Compound, Case, Theory, Remark, Result
wurtzite AlN with Y on 4.17% of the cation sites, "stress-free, one quasi-random Al46Y2N48 cell, single domain", HSE06, not checked against measurements, "piezoelectric constant e33 1.62 C/m²; piezoelectric constant e31 -0.63 C/m²; piezoelectric constant e15 -0.35 C/m²; piezoelectric constant e31,f of a clamped film -1.16 C/m²"
"erbium-doped Hf0.5Zr0.5O2 in the polar Pca2_1 phase, Er on 6.25% of cation sites with compensating V_O on 1.56% of O sites", "(111) film at -2% biaxial strain, one quasi-random Hf15Zr15Er2O63 cell, single domain, axis 1 the long one and 3 along the polarization as counted from fluorite", r²SCAN+rVV10, not checked against measurements, piezoelectric constant e33 -1.81 C/m²; piezoelectric constant e31 -0.84 C/m²; piezoelectric constant e32 -1.67 C/m²; piezoelectric constant e15 -0.08 C/m²; piezoelectric constant e24 0.73 C/m²
wurtzite AlN with Be on 16.7% of the cation sites and Ti on 16.7% of the cation sites, "stress-free, one quasi-random Al32Be8Ti8N48 cell, single domain", r²SCAN+rVV10, not checked against measurements, "piezoelectric constant e33 2.31 C/m²; piezoelectric constant e31 -0.47 C/m²; piezoelectric constant e15 -0.10 C/m²; piezoelectric constant e31,f of a clamped film -1.55 C/m²"
polar orthorhombic (Pca21) Hf0.5Zr0.5O2 with Lu on 6.25% of the cation sites and compensating vacancies on 1.56% of the O sites, "(111) film at 0% biaxial strain, one quasi-random Hf15Zr15Lu2O63 cell, single domain, axis 1 the long one and 3 along the polarization as counted from fluorite", r2SCAN, not checked against measurements, piezoelectric constant e33 -1.11 C/m²; piezoelectric constant e31 -1.48 C/m²; piezoelectric constant e32 -1.46 C/m²; piezoelectric constant e15 -0.22 C/m²; piezoelectric constant e24 0.66 C/m²
La-doped wurtzite Al0.67Sc0.33N with La on 8.33% of cation sites, "(0001) film at -3% biaxial strain, one quasi-random Al28Sc16La4N48 cell, single domain", LDA, not checked against measurements, "piezoelectric constant e33 1.98 C/m²; piezoelectric constant e31 -0.70 C/m²; piezoelectric constant e15 -0.76 C/m²; piezoelectric constant e31,f of a clamped film -1.70 C/m²"
w-AlN, "(0001) film at -1% biaxial strain, single domain", r²SCAN+rVV10, not checked against measurements, "piezoelectric constant e33 1.34 C/m²; piezoelectric constant e31 -0.66 C/m²; piezoelectric constant e15 -0.39 C/m²; piezoelectric constant e31,f of a clamped film -1.01 C/m²"
B-doped wurtzite GaN with B on 16.7% of cation sites, "stress-free, one quasi-random Ga40B8N48 cell, single domain", HSE06, not checked against measurements; functionals disagree widely, piezoelectric constant e33 0.17 C/m²
wurtzite GaN with Er on 4.17% of the cation sites, "stress-free, one quasi-random Ga46Er2N48 cell, single domain", HSE06, not checked against measurements, "piezoelectric constant e33 0.87 C/m²; piezoelectric constant e31 -0.44 C/m²; piezoelectric constant e15 -0.30 C/m²; piezoelectric constant e31,f of a clamped film -0.68 C/m²"
polar orthorhombic ZrO2 (space group Pca2_1) with 6.25% of the cations replaced by Sr and 6.25% by Mo, "stress-free, one quasi-random Zr28Sr2Mo2O64 cell, single domain, axis 1 the long one and 3 along the polarization as counted from fluorite", r²SCAN+rVV10, not checked against measurements; functionals disagree widely, piezoelectric constant e33 -2.82 C/m²
w-GaN, "(0001) film at -1% biaxial strain, single domain", r²SCAN+rVV10, not checked against measurements, "piezoelectric constant e33 0.69 C/m²; piezoelectric constant e31 -0.54 C/m²; piezoelectric constant e15 -0.37 C/m²; piezoelectric constant e31,f of a clamped film -0.71 C/m²"
B-doped wurtzite GaN with B on 4.17% of cation sites, "(0001) film at -3% biaxial strain, one quasi-random Ga46B2N48 cell, single domain", LDA, not checked against measurements, "piezoelectric constant e33 0.46 C/m²; piezoelectric constant e31 -0.74 C/m²; piezoelectric constant e15 -0.47 C/m²; piezoelectric constant e31,f of a clamped film -0.85 C/m²"
"gallium-doped HfO2 in the polar Pca2_1 phase, Ga on 18.8% of cation sites with compensating V_O on 4.69% of O sites", "stress-free, one quasi-random Hf26Ga6O61 cell, single domain, axis 1 the long one and 3 along the polarization as counted from fluorite", r2SCAN, not checked against measurements, piezoelectric constant e33 -1.39 C/m²; piezoelectric constant e31 -1.26 C/m²; piezoelectric constant e32 -1.06 C/m²; piezoelectric constant e15 -0.13 C/m²; piezoelectric constant e24 0.41 C/m²
"polar orthorhombic (Pca21) HfO2 with Zr on 25% of the cation sites, with the dopants filling adjacent cation planes in turn, normal to the polar phase's b axis", "stress-free, Hf24Zr8O64 cell, single domain, axis 1 the long one and 3 along the polarization as counted from fluorite", LDA, not checked against measurements, piezoelectric constant e33 -1.55 C/m²; piezoelectric constant e31 -1.25 C/m²; piezoelectric constant e32 -1.44 C/m²; piezoelectric constant e15 -0.17 C/m²; piezoelectric constant e24 0.72 C/m²
wurtzite AlN with In on 33.3% of the cation sites, "(0001) film at +3% biaxial strain, one quasi-random Al32In16N48 cell, single domain", LDA, not checked against measurements, "piezoelectric constant e33 1.93 C/m²; piezoelectric constant e31 -0.46 C/m²; piezoelectric constant e15 -0.25 C/m²; piezoelectric constant e31,f of a clamped film -1.21 C/m²"
B-doped wurtzite Al0.75Sc0.25N with B on 8.33% of cation sites, "stress-free, one quasi-random Al32Sc12B4N48 cell, single domain", PBEsol, not checked against measurements, "piezoelectric constant e33 2.38 C/m²; piezoelectric constant e31 -0.59 C/m²; piezoelectric constant e15 -0.27 C/m²; piezoelectric constant e31,f of a clamped film -1.88 C/m²"
wurtzite AlN with Sc on 41.7% of the cation sites, "(0001) film at -2% biaxial strain, one quasi-random Al28Sc20N48 cell, single domain", LDA, not checked against measurements, "piezoelectric constant e33 2.43 C/m²; piezoelectric constant e31 -0.83 C/m²; piezoelectric constant e15 -0.34 C/m²; piezoelectric constant e31,f of a clamped film -2.67 C/m²"
Ca/Sn co-substituted wurtzite AlN with cation-site fractions of 16.7% Ca and 16.7% Sn, "stress-free, one quasi-random Al32Ca8Sn8N48 cell, single domain", HSE06, not checked against measurements, "piezoelectric constant e33 1.35 C/m²; piezoelectric constant e31 -0.63 C/m²; piezoelectric constant e15 -0.37 C/m²; piezoelectric constant e31,f of a clamped film -1.15 C/m²"
"lanthanum-doped ZrO2 in the polar Pca2_1 phase, La on 6.25% of cation sites with compensating V_O on 1.56% of O sites", "(111) film at 0% biaxial strain, one quasi-random Zr30La2O63 cell, single domain, axis 1 the long one and 3 along the polarization as counted from fluorite", r²SCAN+rVV10, not checked against measurements, piezoelectric constant e33 -1.62 C/m²; piezoelectric constant e31 -1.63 C/m²; piezoelectric constant e32 -1.91 C/m²; piezoelectric constant e15 -0.29 C/m²; piezoelectric constant e24 0.69 C/m²
Li/Hf co-substituted wurtzite GaN with cation-site fractions of 2.08% Li and 4.17% Hf, "stress-free, one quasi-random Ga45Hf2LiN48 cell, single domain", HSE06, not checked against measurements, "piezoelectric constant e33 0.90 C/m²; piezoelectric constant e31 -0.43 C/m²; piezoelectric constant e15 -0.28 C/m²; piezoelectric constant e31,f of a clamped film -0.68 C/m²"
wurtzite AlN with Sr on 12.5% of the cation sites and Zr on 12.5% of the cation sites, "stress-free, one quasi-random Al36Sr6Zr6N48 cell, single domain", PBEsol, not checked against measurements, "piezoelectric constant e33 1.49 C/m²; piezoelectric constant e31 -0.63 C/m²; piezoelectric constant e15 -0.37 C/m²; piezoelectric constant e31,f of a clamped film -1.29 C/m²"
wurtzite Al0.67Sc0.33N with Zn on 4.17% of the cation sites and Hf on 4.17% of the cation sites, "stress-free, one quasi-random Al28Sc16Hf2Zn2N48 cell, single domain", r2SCAN, not checked against measurements, "piezoelectric constant e33 2.57 C/m²; piezoelectric constant e31 -0.69 C/m²; piezoelectric constant e15 -0.23 C/m²; piezoelectric constant e31,f of a clamped film -2.42 C/m²"
HfO2 (Pca2₁), "(101) film at +1% biaxial strain, single domain, axis 1 the long one and 3 along the polarization as counted from fluorite", r2SCAN, not checked against measurements, piezoelectric constant e33 -1.28 C/m²; piezoelectric constant e31 -2.10 C/m²; piezoelectric constant e32 -1.43 C/m²; piezoelectric constant e15 -0.33 C/m²; piezoelectric constant e24 0.64 C/m²
polar orthorhombic ZrO2 (space group Pca2_1) with 3.12% of the cations replaced by La and 3.12% by Nb, "stress-free, one quasi-random Zr30LaNbO64 cell, single domain, axis 1 the long one and 3 along the polarization as counted from fluorite", r2SCAN, not checked against measurements, piezoelectric constant e33 -1.65 C/m²; piezoelectric constant e31 -2.34 C/m²; piezoelectric constant e32 -1.96 C/m²; piezoelectric constant e15 -0.34 C/m²; piezoelectric constant e24 0.79 C/m²
Li/P co-substituted wurtzite GaN with cation-site fractions of 8.33% Li and 8.33% P, "stress-free, one quasi-random Ga40Li4P4N48 cell, single domain", LDA, not checked against measurements; functionals disagree widely, piezoelectric constant e33 0.53 C/m²